Simulation summary

We ran r²SCAN on a Zn atom (bonded to 4 O; 3.52 Å from the defect) at an O vacancy (charge 0; the missing O was bonded to 4 Zn; nearest metals Zn at 1.3 Å, Zn at 1.7 Å, Zn at 1.8 Å, Zn at 2.9 Å and Zn at 3.5 Å) in amorphous oxide of Ga and Zn in the atomic ratio 1:5 (remark: such values missed their lab check; a learned potential made the glass; the sign means little, as η is near 1) and found that its nuclear quadrupole coupling constant C_Q of ⁶⁷Zn is -12.2 MHz and its quadrupolar asymmetry is 0.94.

When a Zn atom (with a share of the trapped electrons; neighbours O at 1.91 and 2.03 Å; nearest metal Zn at 2.34 Å; 2.6 Å from the defect) at interstitial H (charge -1; as a hydroxyl; nearest metals Zn at 2.3 Å, Zn at 2.3 Å, Zn at 2.6 Å, In at 2.6 Å and In at 2.6 Å) in amorphous In-Zn oxide (In:Zn = 1:5) is calculated with LAK on r2SCAN geometries (remark: such values missed their lab check; a learned potential made the glass; metals trap two of the electrons, and in HSE06 such forms are almost never as stable as charge +1), the nuclear quadrupole coupling constant C_Q of ⁶⁷Zn is 45.6 MHz and the quadrupolar asymmetry is 0.42.